Q: What does PBE give for SiGe2C (P-4m2)?
A: The calculated bandgap energy is 0.00 eV.

Task: estimate the HSE06@PBE result for a nanosheet of Se1 Te1 W1.
Answer: calculated bandgap energy 1.89 eV